Relaxed structures from a DFT study of an O vacancy near the interface of SiO2 on the polar faces of 4H-SiC

They can include metastable forms and reference structures, such as a clean host or a free molecule. Learned potentials proposed many of the starting structures, and made any amorphous part.

A reaction's end (C91H10O62Si120), relaxed in r2SCAN:
283
Lattice="11.0972 0 0 -0.4268 11.089 0 -0.8096 0.6209 25.9901" pbc="T T T"
C 4.073 4.626 0.497
C 4.943 1.624 0.643
C 3.18 7.612 0.618
C 10.861 0.103 0.749
C 7.97 1.029 0.732
C 1.897 2.371 0.748
C 0.983 5.289 0.722
C 6.169 6.853 0.695
C 8.284 9.019 0.691
C 2.329 10.548 0.746
C 10.025 3.038 0.776
C 7.043 3.878 0.771
C 9.195 6.057 0.804
C 0.193 8.278 0.792
C 5.314 9.806 0.771
Si 3.636 2.889 1.225
Si 2.765 5.842 1.164
Si 6.606 2.164 1.343
Si 5.749 5.12 1.287
Si 7.864 7.312 1.343
Si 4.887 8.075 1.323
Si 1.905 8.807 1.332
Si 7.042 10.311 1.264
Si 1.47 0.65 1.367
Si 0.616 3.567 1.375
Si 8.748 4.306 1.379
Si -0.215 6.575 1.427
Si 9.992 9.491 1.365
Si 4.043 11.032 1.353
Si 9.643 1.353 1.487
C 2.758 5.834 3.119
C 1.475 0.659 3.249
C 6.601 2.142 3.229
C 3.627 2.889 3.155
C 5.735 5.102 3.188
C 7.883 7.31 3.226
C 4.884 8.063 3.208
C 1.912 8.796 3.222
C 10.007 9.513 3.248
C 7.04 10.302 3.184
C 4.041 11.027 3.233
C 9.609 1.378 3.322
C 0.626 3.599 3.254
C 8.743 4.347 3.253
C -0.214 6.563 3.28
Si 3.191 1.169 3.848
Si 5.316 3.378 3.836
Si 2.347 4.117 3.814
Si 7.445 5.585 3.846
Si 4.455 6.333 3.816
Si 1.503 7.064 3.844
Si 6.597 8.562 3.829
Si 6.177 0.42 3.854
Si 0.217 1.886 3.913
Si 8.305 2.623 3.883
Si 10.452 4.835 3.884
Si 9.588 7.796 3.88
Si 3.612 9.298 3.857
Si 0.625 10.018 3.871
Si 8.732 10.742 3.891
C 6.173 0.41 5.748
C 5.316 3.373 5.738
C 2.346 4.118 5.728
C 7.445 5.589 5.739
C 4.457 6.337 5.722
C 1.496 7.067 5.741
C 6.593 8.558 5.73
C 3.187 1.165 5.753
C 0.204 1.889 5.788
C 8.3 2.624 5.764
C 10.446 4.842 5.763
C 9.588 7.801 5.763
C 3.61 9.297 5.753
C 0.624 10.023 5.767
C 8.727 10.747 5.773
Si 1.484 0.661 6.4
Si 9.582 1.388 6.382
Si 6.588 2.131 6.374
Si 3.615 2.886 6.382
Si 0.642 3.621 6.377
Si 8.731 4.354 6.368
Si 5.732 5.105 6.356
Si 2.765 5.838 6.377
Si -0.214 6.572 6.367
Si 7.867 7.321 6.358
Si 4.887 8.061 6.367
Si 1.91 8.792 6.386
Si 10.013 9.525 6.395
Si 7.017 10.27 6.391
Si 4.039 11.02 6.386
C 8.731 4.354 8.245
C 5.726 5.109 8.24
C -0.214 6.579 8.244
C 7.862 7.329 8.235
C 1.479 0.666 8.291
C 9.577 1.387 8.256
C 6.58 2.123 8.258
C 3.612 2.882 8.282
C 0.643 3.623 8.256
C 2.758 5.838 8.276
C 4.886 8.062 8.263
C 1.906 8.795 8.278
C 10.011 9.532 8.28
C 7.013 10.275 8.284
C 4.034 11.018 8.285
Si 6.992 3.856 8.835
Si 9.161 6.111 8.828
Si 7.873 0.913 8.915
Si 4.88 1.649 8.94
Si 1.908 2.398 8.925
Si 10.037 3.102 8.851
Si 4.032 4.605 8.915
Si 1.05 5.343 8.908
Si 6.163 6.829 8.887
Si 3.187 7.563 8.915
Si 0.196 8.298 8.902
Si 8.296 9.043 8.904
Si 5.307 9.782 8.924
Si 2.332 10.521 8.919
Si -0.665 11.262 8.91
C 10.043 3.091 10.714
C 6.98 3.849 10.685
C 9.157 6.118 10.678
C 7.872 0.919 10.826
C 1.902 2.407 10.832
C 4.031 4.608 10.823
C 1.043 5.339 10.816
C 6.16 6.831 10.784
C 3.187 7.567 10.822
C 0.188 8.294 10.794
C 8.291 9.044 10.801
C 5.305 9.786 10.832
C 2.326 10.524 10.811
C -0.672 11.272 10.804
C 4.874 1.651 10.873
Si 8.726 4.353 11.109
Si 1.468 0.674 11.418
Si 6.602 2.165 11.448
Si 5.765 5.094 11.388
Si -0.262 6.559 11.402
Si 7.876 7.298 11.394
Si 1.891 8.798 11.424
Si 10.008 9.541 11.406
Si 9.579 1.42 11.46
Si 3.592 2.902 11.507
Si 0.595 3.618 11.458
Si 2.753 5.841 11.452
Si 4.895 8.062 11.467
Si 7.017 10.277 11.451
Si 4.02 11 11.496
C 8.73 4.339 12.834
C 1.469 0.677 13.276
C 5.804 5.086 13.266
C -0.291 6.531 13.305
C 7.892 7.27 13.291
C 1.869 8.797 13.297
C 10.009 9.555 13.279
C 7.016 10.276 13.344
C 9.569 1.444 13.443
C 6.614 2.182 13.371
C 0.548 3.62 13.409
C 2.764 5.857 13.353
C 4.908 8.057 13.411
C 4.019 10.986 13.435
C 3.569 2.926 13.48
Si 7.625 5.439 13.807
Si 8.346 2.879 13.89
Si 10.186 4.792 13.863
Si 4.529 6.299 13.906
Si 1.413 7.074 13.904
Si 9.589 7.809 13.856
Si 0.61 10.044 13.896
Si 6.18 0.441 13.976
Si 3.151 1.152 13.985
Si 0.208 1.871 13.999
Si 5.343 3.415 13.955
Si 6.653 8.522 13.979
Si 3.542 9.214 14.047
Si 8.723 10.766 13.961
Si 2.218 4.203 14.054
C 8.707 4.408 15.16
H 1.267 7.15 15.353
O 4.721 6.162 15.534
O 9.535 7.922 15.488
O 0.657 10.21 15.543
O 6.174 0.515 15.594
O 2.926 1.039 15.617
O 5.544 3.634 15.582
O 6.982 8.547 15.615
O 8.734 10.489 15.599
O 0.383 1.649 15.66
O 1.894 4.521 15.659
O 3.281 8.928 15.658
Si 1.493 0.552 16.231
H 8.695 4.449 16.248
Si 8.483 8.968 16.163
Si 5.13 4.911 16.484
H 10.264 2.009 17.111
Si 2.338 5.112 17.116
Si 3.051 8.249 17.132
Si 6.286 0.824 17.162
O 2.43 6.736 17.163
O 3.813 4.483 17.32
O 7.48 1.887 17.428
O 4.92 1.512 17.698
O 6.14 5.361 17.652
O 8.776 8.869 17.726
O 1.572 0.427 17.834
O 4.536 8.232 17.756
O 10.015 2.424 17.945
O 6.094 10.471 17.871
O 2.084 9.135 18.094
O 1.482 4.527 18.365
Si 8.533 2.392 18.558
Si 5.54 9.142 18.621
Si 1.463 10.363 18.959
Si 4.576 2.24 19.102
O 8.804 6.516 19.091
Si 8.331 8.064 19.056
O 6.729 8.173 19.077
O 3.007 2.54 19.193
O 8.307 3.884 19.161
Si 5.525 5.17 19.185
O 5.393 3.572 19.412
H 4.308 5.934 19.432
Si 1.914 3.608 19.652
O 0.056 10.048 19.681
O 8.327 1.312 19.763
O 4.771 9.598 19.948
Si 8.199 5.282 19.988
O 5.024 1.199 20.248
O 6.638 5.632 20.243
O 2.485 10.765 20.174
O 0.718 2.722 20.305
O 8.94 8.812 20.339
H -0.671 4.66 20.437
Si 4.047 10.832 20.659
O 2.454 4.591 20.864
Si -0.983 9.765 20.887
Si 8.741 1.196 21.316
Si -0.336 3.506 21.268
H 8.722 5.268 21.343
O 9.403 11.091 21.49
O 9.508 2.589 21.688
O 1.057 6.639 21.737
O -0.197 8.985 22.069
O 7.392 0.971 22.212
Si 1.698 5.206 22.169
O 4.535 10.73 22.201
O 0.494 4.146 22.538
Si 0.224 7.595 22.746
Si 5.657 11.548 23.057
O 9.987 6.762 23.189
O 2.586 5.526 23.483
O 5.263 1.583 23.848
O 1.171 7.875 24.034
O 8.839 4.451 24.102
O 4.109 3.689 24.22
O 9.767 2.015 24.29
O 5.113 5.973 24.317
O 3.955 8.165 24.264
O 6.696 8.233 24.277
O 2.39 10.09 24.32
O 8.73 10.354 24.332
O 6.183 10.64 24.272
O 0.016 11.233 24.323
O 2.652 1.557 24.354
Si 9.605 5.861 24.471
Si 3.704 5.171 24.602
Si 4.094 2.195 24.75
Si 5.341 7.5 24.818
Si 2.457 8.538 24.758
Si 7.33 9.661 24.827
Si 1.516 11.302 24.894
Si 9.646 11.614 24.873
Si 8.811 3.107 25.038
O 7.463 2.124 25.324
O -0.077 5.65 25.282
O 8.571 6.762 25.346
H 1.006 3.006 25.643
H 6.265 4.485 25.666
H -0.637 8.851 25.687
H 4.474 10.438 25.668

A reaction's end (C91H10O62Si120), relaxed in HSE06:
283
Lattice="11.0972 0 0 -0.4268 11.089 0 -0.8096 0.6209 25.9901" pbc="T T T"
C 4.03 4.639 0.503
C 3.152 7.636 0.64
C 7.949 1.057 0.736
C 4.919 1.643 0.651
C 0.952 5.309 0.727
C 6.135 6.867 0.705
C 8.257 9.038 0.711
C 10.833 0.124 0.77
C 1.87 2.388 0.77
C 10 3.059 0.792
C 7.014 3.899 0.779
C 9.17 6.078 0.805
C 0.168 8.299 0.815
C 5.291 9.825 0.789
C 2.301 10.571 0.771
Si 3.61 2.904 1.24
Si 2.733 5.86 1.179
Si 5.714 5.133 1.29
Si 4.861 8.093 1.341
Si 7.02 10.335 1.278
Si 1.442 0.669 1.391
Si 6.582 2.184 1.355
Si 0.591 3.587 1.392
Si 8.722 4.328 1.389
Si -0.242 6.593 1.442
Si 7.836 7.327 1.351
Si 1.88 8.829 1.356
Si 9.966 9.509 1.383
Si 4.02 11.052 1.368
Si 9.618 1.374 1.503
C 2.739 5.848 3.128
C 6.583 2.156 3.24
C 3.609 2.902 3.166
C 5.714 5.115 3.193
C 7.864 7.323 3.234
C 4.867 8.077 3.222
C 1.895 8.811 3.24
C 7.024 10.318 3.196
C 4.025 11.041 3.246
C 1.457 0.672 3.268
C 9.591 1.393 3.337
C 0.608 3.614 3.268
C 8.725 4.362 3.262
C -0.232 6.576 3.294
C 9.989 9.527 3.263
Si 5.299 3.391 3.844
Si 2.331 4.13 3.824
Si 4.438 6.345 3.825
Si 6.582 8.576 3.837
Si 6.161 0.433 3.864
Si 3.175 1.183 3.86
Si 0.2 1.9 3.925
Si 8.288 2.638 3.891
Si 10.434 4.848 3.893
Si 7.426 5.598 3.852
Si 1.487 7.076 3.854
Si 9.571 7.808 3.889
Si 3.598 9.312 3.869
Si 0.608 10.03 3.885
Si 8.716 10.755 3.902
C 5.307 3.382 5.744
C 2.338 4.127 5.734
C 7.436 5.597 5.744
C 4.448 6.344 5.728
C 1.489 7.074 5.748
C 6.585 8.567 5.736
C 6.164 0.418 5.755
C 3.179 1.174 5.761
C 0.195 1.898 5.797
C 8.291 2.633 5.77
C 10.437 4.85 5.771
C 9.579 7.808 5.77
C 3.602 9.306 5.761
C 0.616 10.03 5.777
C 8.718 10.756 5.781
Si 1.477 0.669 6.405
Si 9.573 1.396 6.387
Si 6.581 2.138 6.378
Si 3.608 2.893 6.387
Si 0.636 3.63 6.381
Si 8.723 4.362 6.372
Si 5.725 5.112 6.36
Si 2.759 5.845 6.382
Si -0.22 6.579 6.37
Si 7.859 7.328 6.362
Si 4.88 8.068 6.371
Si 1.903 8.799 6.39
Si 10.005 9.532 6.4
Si 7.01 10.279 6.397
Si 4.033 11.027 6.392
C 8.731 4.356 8.249
C 5.726 5.111 8.242
C -0.211 6.581 8.245
C 7.862 7.332 8.236
C 1.479 0.669 8.293
C 9.576 1.39 8.258
C 6.581 2.125 8.259
C 3.614 2.885 8.284
C 0.645 3.627 8.258
C 2.76 5.841 8.278
C 4.887 8.064 8.265
C 1.907 8.796 8.279
C 10.011 9.534 8.283
C 7.014 10.279 8.288
C 4.035 11.02 8.287
Si 10.041 3.103 8.85
Si 6.992 3.856 8.835
Si 9.163 6.113 8.823
Si 7.875 0.916 8.918
Si 4.884 1.651 8.94
Si 1.911 2.4 8.925
Si 4.035 4.607 8.917
Si 1.055 5.345 8.91
Si 6.165 6.83 8.888
Si 3.19 7.565 8.916
Si 0.199 8.3 8.901
Si 8.297 9.045 8.904
Si 5.31 9.783 8.924
Si 2.333 10.522 8.916
Si -0.664 11.265 8.909
C 10.058 3.087 10.71
C 6.988 3.843 10.684
C 9.167 6.115 10.669
C 7.883 0.917 10.829
C 1.913 2.405 10.829
C 4.044 4.605 10.821
C 1.06 5.337 10.817
C 6.17 6.826 10.783
C 3.199 7.564 10.82
C 0.199 8.291 10.79
C 8.3 9.041 10.798
C 5.315 9.78 10.828
C 2.332 10.521 10.803
C -0.664 11.27 10.8
C 4.885 1.647 10.866
Si 8.738 4.348 11.091
Si 1.477 0.671 11.408
Si 5.777 5.087 11.387
Si -0.251 6.554 11.391
Si 7.887 7.293 11.385
Si 1.903 8.795 11.418
Si 10.019 9.538 11.396
Si 7.026 10.275 11.447
Si 9.592 1.418 11.46
Si 6.611 2.159 11.453
Si 3.608 2.897 11.498
Si 0.61 3.616 11.457
Si 2.773 5.84 11.454
Si 4.908 8.055 11.466
Si 4.027 10.995 11.479
C 8.749 4.327 12.814
C 1.484 0.671 13.264
C 5.828 5.072 13.266
C -0.273 6.52 13.286
C 7.911 7.259 13.276
C 1.889 8.789 13.292
C 10.026 9.548 13.265
C 7.029 10.271 13.34
C 9.59 1.439 13.442
C 6.629 2.169 13.384
C 0.574 3.618 13.41
C 2.799 5.853 13.358
C 4.931 8.047 13.408
C 4.027 10.975 13.399
C 3.593 2.914 13.457
Si 10.203 4.783 13.841
Si 7.649 5.427 13.788
Si 9.609 7.799 13.834
Si 8.365 2.872 13.876
Si 4.574 6.29 13.929
Si 1.43 7.062 13.89
Si 0.628 10.038 13.883
Si 8.739 10.755 13.948
Si 6.175 0.422 13.971
Si 3.17 1.141 13.959
Si 0.234 1.865 13.995
Si 5.359 3.408 13.963
Si 2.262 4.189 14.034
Si 6.677 8.513 13.966
Si 3.568 9.211 14.031
C 8.73 4.401 15.13
H 1.263 7.133 15.336
O 9.563 7.905 15.462
O 0.683 10.207 15.527
O 6.049 0.437 15.587
O 2.962 1.024 15.588
O 5.524 3.62 15.593
O 4.845 6.155 15.556
O 7.013 8.525 15.596
O 8.752 10.464 15.578
O 0.438 1.648 15.656
O 2.03 4.476 15.65
O 3.348 8.956 15.652
Si 8.513 8.946 16.137
Si 1.541 0.535 16.217
H 8.714 4.443 16.216
Si 5.229 4.907 16.531
H 10.387 1.701 17.076
Si 2.44 5.15 17.072
O 2.482 6.761 17.053
Si 3.097 8.259 17.108
Si 6.213 0.74 17.151
O 7.421 1.798 17.311
O 3.913 4.587 17.41
O 6.333 5.236 17.663
O 8.802 8.815 17.697
O 4.868 1.417 17.774
O 4.546 8.207 17.808
O 1.237 11.483 17.818
O 9.981 1.454 17.916
O 6.114 10.396 17.853
O 2.073 9.082 18.056
O 1.522 4.636 18.293
Si 8.602 2.123 18.366
O 8.785 3.739 18.523
Si 5.619 9.065 18.64
Si 1.48 10.306 18.935
O 9.054 6.434 18.957
Si 8.425 7.94 19.001
O 6.805 8.034 19.039
Si 4.517 2.213 19.15
O 2.955 2.631 19.283
Si 5.971 4.983 19.266
O 5.48 3.456 19.399
Si 1.844 3.749 19.621
Si 8.832 4.947 19.636
O 8.135 1.414 19.746
H 4.957 5.915 19.744
O 0.071 10.036 19.668
O 4.918 9.586 19.986
O 0.42 3.131 20.086
O 7.303 5.087 20.193
O 2.525 10.616 20.153
O 4.905 1.181 20.32
O 9.012 8.684 20.295
Si 4.065 10.759 20.672
Si 10.082 9.761 20.834
O 2.374 4.684 20.863
Si -0.718 3.771 21.085
Si 8.641 1.214 21.261
O 9.278 11.076 21.328
O 9.428 2.584 21.649
O 1.064 6.807 21.744
H 5.487 7.674 21.69
H 5.785 7.012 21.85
Si 1.566 5.307 22.124
O -0.266 9.082 22.103
O 7.331 0.957 22.2
O 4.523 10.666 22.224
O 0.191 4.424 22.296
Si 0.182 7.698 22.772
Si 5.613 11.539 23.064
O 9.969 6.823 23.212
O 2.425 5.443 23.499
O 5.199 1.575 23.833
O 8.817 4.486 24.125
O 1.125 7.947 24.067
O 4.094 3.713 24.229
O 9.727 2.04 24.309
O 4.998 6.014 24.305
O 3.911 8.22 24.285
O 6.649 8.256 24.311
O 2.361 10.142 24.35
O 6.16 10.671 24.299
O -0.02 11.269 24.35
O 2.603 1.604 24.383
O 8.697 10.38 24.356
Si 9.586 5.899 24.481
Si 3.61 5.177 24.592
Si 4.061 2.217 24.754
Si 5.282 7.526 24.829
Si 2.421 8.592 24.787
Si 7.297 9.682 24.848
Si 1.477 11.344 24.921
Si 9.609 11.642 24.895
Si 8.782 3.135 25.056
O -0.108 5.679 25.303
O 7.431 2.157 25.351
O 8.554 6.789 25.365
H 0.979 3.014 25.666
H 6.23 4.503 25.674
H -0.658 8.876 25.711
H 4.453 10.456 25.687

A reaction's end (C91H10O62Si120), relaxed in HSE06:
283
Lattice="11.0972 0 0 -0.4268 11.089 0 -0.8096 0.6209 25.9901" pbc="T T T"
C 4.059 4.623 0.517
C 3.153 7.609 0.624
C 4.937 1.62 0.654
C 0.956 5.29 0.734
C 6.149 6.857 0.713
C 8.268 9.026 0.713
C 10.845 0.108 0.787
C 7.955 1.036 0.758
C 1.882 2.374 0.77
C 9.999 3.049 0.824
C 7.027 3.883 0.799
C 9.171 6.063 0.833
C 0.174 8.282 0.813
C 5.297 9.807 0.789
C 2.314 10.552 0.766
Si 3.627 2.886 1.239
Si 2.743 5.84 1.176
Si 5.731 5.124 1.309
Si 4.863 8.076 1.334
Si 1.888 8.81 1.347
Si 7.025 10.318 1.285
Si 1.456 0.654 1.391
Si 6.591 2.168 1.371
Si 0.6 3.57 1.401
Si 8.726 4.317 1.42
Si 7.844 7.319 1.365
Si 9.975 9.494 1.389
Si 4.03 11.034 1.369
Si 9.626 1.356 1.522
Si -0.234 6.579 1.45
C 2.744 5.837 3.127
C 3.617 2.892 3.167
C 5.722 5.108 3.205
C 7.868 7.317 3.244
C 4.868 8.067 3.219
C 1.9 8.799 3.235
C 7.027 10.307 3.2
C 4.03 11.031 3.247
C 1.465 0.663 3.268
C 6.588 2.148 3.252
C 0.615 3.603 3.274
C 8.728 4.354 3.284
C -0.227 6.567 3.3
C 9.994 9.516 3.268
C 9.597 1.383 3.351
Si 2.338 4.12 3.825
Si 4.441 6.337 3.827
Si 6.582 8.568 3.841
Si 6.165 0.424 3.869
Si 3.182 1.174 3.861
Si 0.208 1.89 3.93
Si 8.292 2.629 3.903
Si 5.304 3.384 3.851
Si 10.441 4.84 3.901
Si 7.43 5.593 3.865
Si 1.493 7.067 3.855
Si 9.575 7.8 3.896
Si 3.6 9.302 3.868
Si 0.614 10.021 3.884
Si 8.72 10.744 3.908
C 5.309 3.38 5.747
C 2.342 4.124 5.734
C 4.448 6.342 5.729
C 1.491 7.072 5.748
C 6.584 8.564 5.737
C 6.166 0.415 5.757
C 3.182 1.172 5.761
C 0.199 1.895 5.8
C 8.293 2.63 5.778
C 10.441 4.847 5.776
C 7.437 5.595 5.752
C 9.581 7.805 5.774
C 3.603 9.303 5.76
C 0.619 10.027 5.776
C 8.72 10.751 5.784
Si 1.48 0.666 6.404
Si 9.576 1.393 6.387
Si 6.581 2.136 6.379
Si 3.61 2.892 6.388
Si 0.639 3.628 6.382
Si 8.724 4.361 6.375
Si 5.724 5.111 6.362
Si 2.759 5.843 6.383
Si -0.218 6.577 6.372
Si 7.859 7.328 6.364
Si 4.88 8.066 6.371
Si 1.905 8.797 6.39
Si 10.008 9.53 6.4
Si 7.01 10.276 6.397
Si 4.033 11.025 6.391
C 8.729 4.362 8.249
C 5.723 5.115 8.242
C -0.212 6.585 8.245
C 7.859 7.336 8.236
C 1.48 0.672 8.291
C 9.576 1.394 8.255
C 6.578 2.129 8.258
C 3.612 2.888 8.285
C 0.645 3.631 8.257
C 2.757 5.844 8.279
C 4.884 8.066 8.264
C 1.906 8.799 8.278
C 10.011 9.538 8.281
C 7.011 10.283 8.285
C 4.033 11.023 8.285
Si 10.04 3.11 8.844
Si 6.989 3.862 8.832
Si 9.162 6.121 8.822
Si 7.873 0.922 8.911
Si 4.88 1.654 8.939
Si 1.909 2.404 8.923
Si 4.032 4.611 8.917
Si 1.052 5.35 8.912
Si 6.162 6.835 8.887
Si 3.187 7.568 8.916
Si 0.198 8.303 8.899
Si 8.295 9.05 8.9
Si 5.306 9.787 8.919
Si 2.332 10.525 8.915
Si -0.664 11.27 8.904
C 10.054 3.103 10.7
C 6.982 3.854 10.679
C 9.163 6.13 10.667
C 7.879 0.931 10.815
C 1.907 2.415 10.826
C 4.037 4.614 10.821
C 1.051 5.349 10.82
C 6.166 6.835 10.781
C 3.193 7.571 10.819
C 0.195 8.3 10.786
C 8.295 9.052 10.791
C 5.307 9.788 10.821
C 2.329 10.529 10.803
C -0.667 11.281 10.79
C 4.879 1.654 10.864
Si 8.732 4.363 11.081
Si 1.473 0.681 11.403
Si 9.589 1.437 11.439
Si 6.606 2.17 11.441
Si 5.771 5.098 11.384
Si -0.258 6.569 11.397
Si 7.882 7.306 11.384
Si 1.898 8.803 11.416
Si 10.015 9.549 11.384
Si 7.018 10.289 11.427
Si 3.6 2.905 11.497
Si 0.603 3.627 11.455
Si 2.765 5.848 11.454
Si 4.901 8.063 11.461
Si 4.024 11.003 11.481
C 8.741 4.351 12.803
C 10.018 9.57 13.247
C 1.479 0.683 13.258
C 5.819 5.086 13.262
C -0.287 6.542 13.299
C 7.901 7.278 13.278
C 1.88 8.801 13.289
C 7.019 10.294 13.309
C 9.587 1.47 13.403
C 6.623 2.187 13.366
C 0.565 3.633 13.407
C 2.786 5.864 13.359
C 4.921 8.058 13.401
C 4.026 10.986 13.407
C 3.581 2.926 13.454
Si 10.192 4.8 13.838
Si 7.638 5.443 13.783
Si 9.594 7.831 13.841
Si 8.357 2.892 13.855
Si 5.348 3.418 13.947
Si 4.56 6.3 13.925
Si 1.423 7.077 13.893
Si 6.664 8.542 13.943
Si 0.619 10.051 13.874
Si 8.731 10.799 13.888
Si 6.177 0.445 13.966
Si 3.164 1.152 13.957
Si 0.227 1.878 13.986
Si 2.247 4.201 14.042
Si 3.559 9.217 14.03
C 8.715 4.409 15.116
H 1.267 7.146 15.341
O 9.533 8.001 15.468
O 0.675 10.211 15.518
O 8.736 10.579 15.517
O 6.103 0.496 15.586
O 2.957 1.029 15.586
O 0.429 1.65 15.645
O 5.502 3.614 15.577
O 4.802 6.147 15.553
O 6.988 8.611 15.569
O 3.335 8.929 15.645
O 1.996 4.481 15.66
Si 8.481 9.078 16.085
Si 1.535 0.539 16.209
H 8.695 4.439 16.198
Si 5.181 4.889 16.518
H 10.408 1.618 17.088
Si 2.402 5.127 17.099
O 2.447 6.742 17.086
Si 3.095 8.232 17.104
Si 6.228 0.788 17.158
O 7.483 1.763 17.409
O 3.879 4.563 17.412
O 6.287 5.204 17.638
O 4.909 1.546 17.732
O 8.704 9.096 17.657
O 4.555 8.166 17.78
O 1.231 11.479 17.809
O 6.006 10.435 17.871
O 10.045 1.397 17.954
O 8.723 6.486 18.14
O 2.114 9.092 18.059
O 1.51 4.589 18.337
Si 8.701 2.136 18.403
O 8.919 3.749 18.36
Si 5.56 9.082 18.638
Si 8.368 7.948 18.735
Si 1.48 10.303 18.923
Si 8.847 5.178 19.117
O 6.799 8.139 19.055
Si 4.567 2.248 19.155
O 2.996 2.607 19.275
Si 6.016 5.012 19.26
O 5.502 3.502 19.495
O 0.068 9.96 19.614
Si 1.876 3.699 19.657
H 5.053 5.97 19.797
O 8.31 1.609 19.881
H 10.047 5.428 19.9
O 7.462 5.182 19.984
O 9.271 8.177 20.043
O 4.817 9.534 19.983
O 0.498 3.025 20.178
O 2.488 10.666 20.161
O 4.965 1.147 20.26
Si 10.073 9.428 20.674
Si 4.04 10.762 20.66
O 2.458 4.594 20.9
O 8.943 10.519 21.051
Si 8.748 0.907 21.264
H 9.525 4.08 21.344
Si -0.428 3.195 21.515
O 0.946 6.479 21.794
O 10.004 1.758 21.86
O -0.249 8.872 21.985
O 7.398 0.845 22.192
Si 1.667 5.09 22.228
O 4.517 10.677 22.209
O 0.572 3.926 22.602
Si 0.17 7.524 22.75
Si 5.641 11.505 23.048
O 9.917 6.748 23.232
O 2.551 5.466 23.529
O 5.253 1.572 23.806
O 1.151 7.865 23.998
O 8.783 4.45 24.147
O 4.148 3.686 24.253
O 5.085 5.988 24.333
O 3.926 8.172 24.283
O 6.67 8.249 24.302
O 2.337 10.083 24.334
O 6.15 10.645 24.307
O 2.661 1.552 24.372
O 9.749 2.06 24.386
O 8.7 10.398 24.355
O -0.008 11.274 24.353
Si 9.547 5.859 24.514
Si 3.698 5.156 24.63
Si 4.11 2.182 24.751
Si 5.313 7.513 24.836
Si 2.419 8.531 24.756
Si 7.308 9.677 24.849
Si 1.496 11.313 24.913
Si 9.625 11.644 24.915
Si 8.765 3.124 25.103
O -0.13 5.662 25.314
O 7.424 2.138 25.374
O 8.519 6.753 25.39
H 0.988 3.004 25.666
H 6.253 4.494 25.696
H -0.66 8.858 25.708
H 4.46 10.44 25.687
